{"formula": "RuRh₅Pd₂", "sg": "I4/mmm", "xc": "EV93", "density of states within about 0.4 eV of the Fermi level [states/eV per atom]": 1.337}
{"formula": "WPd₁₂Sn₃", "sg": "P4/mmm", "xc": "r2SCAN+SOC", "formation energy [eV/atom]": -0.4}
{"formula": "La3GaO", "sg": "P4/mmm", "case": "(110) surface, 10.7 Å film", "xc": "HSE06", "work function [eV]": 2.8}
{"formula": "Fe₂Co₂Ni(11-20) surface", "sg": "R3m", "case": "thickness t = 6.2 Å", "xc": "AM05", "work function [eV]": 3.8}
{"formula": "InGeS3", "case": "neutral Ge-on-S antisite (site 3 of 3) in a sheet, 30-atom cell", "xc": "r2SCAN+D3(BJ)-ATM", "remark": "doubtful", "electron affinity [eV]": 4.6}
{"formula": "tavorite-type HFeSO5", "sg": "C2/c", "case": "neutral O vacancy (site 2 of 3), 32-atom cell", "xc": "r2SCAN", "remark": "not the ground state", "mean outward shift of the defect site's first shell of neighbours [Å]": -0.188, "largest shift of a host atom [Å]": 0.568}
{"formula": "LaIr₂Ge₂", "sg": "P4/nmm", "case": "neutral V_Ge (4-fold site), 30-atom host supercell, chemical potentials taken from the elemental phases", "xc": "PBEsol", "formation energy [eV]": 2.3}
{"formula": "Ag₄Cu(001) surface", "sg": "C2/c", "case": "thickness t = 4.6 Å", "xc": "MEAM (force field)", "surface energy [J/m2]": 0.8}
{"formula": "AuSn", "case": "slab model of the (110) surface, slab thickness of about 15 Å", "xc": "r2SCAN", "density of states within about 0.2 eV of the Fermi level [states/eV per atom]": 0.397}
{"formula": "Ba₂Zn₄In₃Sn", "sg": "P-4m2", "case": "Al_Zn (site 2 of 3), substitution level 1/16", "xc": "PET-OMat-S (machine-learned potential)", "substitution energy [eV]": 0.0}
{"formula": "LaTeO4F", "sg": "C2/m", "xc": "SevenNet-0 (machine-learned potential)", "formation energy [eV/atom]": -2.2}
{"formula": "Y₂Sc₅InN₈", "sg": "P4/mmm", "case": "neutral V_N (next to 2 In, 2 Sc and 2 Y), 32-atom supercell", "xc": "r2SCAN+D3(BJ)-ATM", "theoretical gap between filled and empty levels [eV]": 0.000}
{"formula": "AgAsO₃(11-20) surface", "sg": "R-3", "case": "thickness t = 9.8 Å", "xc": "HSE06", "theoretical smallest direct gap [eV]": 2.596}
{"formula": "IrPt", "sg": "P4/nmm", "case": "Rh_Ir, substitution level 1/16", "xc": "PBEsol", "substitution energy [eV]": -0.1}
{"formula": "Cs₃AgF₄(100) surface", "sg": "Immm", "case": "thickness t = 6.0 Å", "xc": "HISS", "theoretical band gap [eV]": 3.3}
{"formula": "MgV₄O₁₀", "sg": "Amm2", "case": "Cr_V (8-fold site), 25% Cr doping", "xc": "r2SCAN", "lattice constant a [Å]": 11.09, "lattice constant b [Å]": 3.598, "lattice constant c [Å]": 10.07, "mean distance from the doped site to its nearest neighbour [Å]": 1.545, "change in volume per atom [%]": -0.505}
{"formula": "BaCe₂ZnS₅", "sg": "I4/mcm", "case": "neutral V_Ba, 36-atom host supercell, chemical potentials taken from the elemental phases", "xc": "MACE-MPA-0 (machine-learned potential)", "formation energy [eV]": 3.9}
{"formula": "Ta₃Cr₈Ga", "sg": "P3m1", "case": "neutral V_Ta (next to 12 Cr, 3 Ga and 1 Ta), 36-atom host supercell, chemical potentials taken from the elemental phases", "xc": "BLYP", "remark": "doubtful: it includes the strain energy of another functional's geometry", "formation energy [eV]": 3.6}
{"formula": "ScCu9Al2", "sg": "C2/m", "case": "neutral Al-on-Cu antisite (7-fold site), 36-atom cell", "xc": "LDA", "density of states within about 0.4 eV of the Fermi level [states/eV per atom]": 0.443}
{"formula": "PtCuAl(11-20) surface", "sg": "P-3m1", "case": "thickness t = 4.2 Å", "xc": "MACE-MPA-0 (machine-learned potential)", "surface energy [J/m2]": 1.2}
{"formula": "In₅N₃P₂", "sg": "R3m", "xc": "r2SCAN", "density of states within about 0.2 eV of the Fermi level [states/eV per atom]": 0.071}
{"formula": "V₂MoSi₂", "sg": "P4/mbm", "xc": "LAK", "remark": "doubtful: it includes the strain energy of another functional's geometry", "formation energy [eV/atom]": -0.4}
{"formula": "scheelite-type ScVO₄", "sg": "I4₁/a", "case": "Pd_V, substitution level 1/4", "xc": "r2SCAN", "substitution energy [eV]": 9.8}
{"formula": "Hf₂MoZn₂", "sg": "Cmmm", "xc": "BEEF-vdW", "remark": "doubtful: it includes the strain energy of another functional's geometry", "formation energy [eV/atom]": -0.1}